DFT results

| Crystal | Theory | Result |
|---|---|---|
| orthorhombic scandium monosilicide (111)/WC-type molybdenum phosphide (10-11) | r²SCAN+rVV10 | ideal work of separation 3.26 J/m2; shortest interatomic distance across the interface 2.37 Å; work function difference (ScSi minus MoP) -0.28 eV |
| Pa-3 RuS2(100) on P63/mmc CuAlO2(10-10) | r²SCAN+rVV10 with HSE06 band edges | hole barrier from RuS2 into CuAlO2 0.21 eV; electron barrier from CuAlO2 into RuS2 -1.55 eV |